Si2H6* + Cl* → SiH3SiH2* + HCl* on Si-terminated NiSi2(111) with a Cl precoverage of 8.7 per nm² (1.15 nm² cell) was studied in rev-vdW-DF2 (remark: the barrier may be too high, as the path starts above the reactants' lowest state; the surface itself rearranges; the layer rearranges into a higher form than its reference, and a lower one may exist; a lower path, on which other bonds change too, may exist), where its breaking Si-H bond distance at the TS equals 1.92 Å, its dTS(H-Cl), forming bond equals 1.45 Å, its magnitude of the imaginary frequency at the transition state in the rigid-slab approximation equals 197 cm⁻¹, its net charge on the adsorbate at the saddle point (Bader partitioning) equals -0.05 e and its ZPE(TS) − ZPE(reactant state) equals -0.06 eV.
Within r²SCAN, Mg on the Al site adjacent to Y on the Al site in aluminum nitride (AlN) (charge -1, atom: Y with 5 N at 2.12 to 2.90 Å, part of the defect) is found to have a ground-state Bader charge of Y of 1.93 e.
Pd on the Cd site in cadmium telluride (CdTe) (with the pure elements as reservoirs) was studied in r²SCAN+rVV10 with HSE06 band edges (remark: not checked against measurements), where its formation energy ΔEf with the Fermi level at the center of the bandgap equals 1.96 eV and its stable charge state q at midgap EF equals 0.00 e.
the dissociation of adsorbed CH3CH2I into CH3CHI* and H* on Ir(111) bearing 1.9 hexafluoroacetylacetonate per nm² (1.61 nm² cell, hfac: hexafluoroacetylacetonate) was studied in harmonic transition-state theory on r²SCAN+rVV10//rev-vdW-DF2 (remark: the same calculation in rev-vdW-DF2 missed its lab check on clean surfaces' barriers; any barrier to entering the layer is left out), where its log10 of the reactive sticking coefficient at 300 °C, neglecting site blocking by the layer equals 0.0.
Within HSE06 on r²SCAN geometries, an In atom (bonded to 6 O; 3.25 Å from the defect) at an O vacancy (charge +2; the missing O was bonded to 2 In and 2 Zn; nearest metals In at 2.1 Å, Zn at 2.4 Å, In at 2.6 Å, Zn at 2.8 Å and Zn at 2.8 Å) in amorphous In-Ga-Zn-O (In:Ga:Zn = 5:1:3) (remark: such values missed their lab check, which had only other elements; a learned potential made the glass; includes a lasting rearrangement of the glass) is found to have a ¹¹⁵In NQCC (C_Q) of -185 MHz.
Within r²SCAN+rVV10, a perovskite cell of 8 BaZrO3 units with co-substitution of 1 Ba by La and 1 O by N (lowest arrangement found, stress-free, space group C2, pseudocubic axes a ≤ b ≤ c) (remark: not checked against measurements; functionals disagree on whether it's polar; includes local shifts around the defects) is found to have a mean polar off-centring of zirconium along the a axis of 0.014 Å, an average b-axis polar displacement of zirconium atoms of 0.014 Å, an average Zr polar off-centering along c of 0.000 Å and an ionic polarization calculated from formal charges of 5.0 μC cm⁻².
Vanadium on the La site in A-type lanthana (net spin 1 μB at charge +1 and 2 μB at charge 0) was studied in HISS (remark: the host also self-traps holes; such values missed their lab check), where its 0 K emission peak width (FWHM) for capture of a VBM hole by the 0 charge state equals 0.60 eV.
Within PBEsol on HSE06 geometries, an O vacancy with 2 N in place of 2 O beside it (charge +6; 0.7 Å into the amorphous In2O3 from the interface; nearest its centre are O at 1.1 Å, Hf at 1.2 Å and N at 2.1 Å) in a stack of amorphous HfO2/amorphous In2O3 heterostructure (remark: atoms' shifts narrowly missed their lab check; one small model of the interface; includes a wider rearrangement of the stack; an unsure alignment; atoms move off their sites; the defect has rebonded away from its first site) is found to have a defect-induced initial-state ΔEB(O 1s) for one atom at a distance of 3.7 Å from the defect center of 0.57 eV, a defect-induced initial-state ΔEB(O 1s) for one atom at a distance of 3.8 Å from the defect center of 0.77 eV, a defect-induced initial-state ΔEB(O 1s) for one atom at a distance of 3.9 Å from the defect center of 0.65 eV, a defect-induced initial-state ΔEB(O 1s) for one atom at a distance of 4.0 Å from the defect center of 0.35 eV, a defect-induced initial-state ΔEB(O 1s) for one atom at a distance of 4.5 Å from the defect center of 0.38 eV and a defect-induced initial-state ΔEB(O 1s) for one atom at a distance of 4.8 Å from the defect center of 0.35 eV.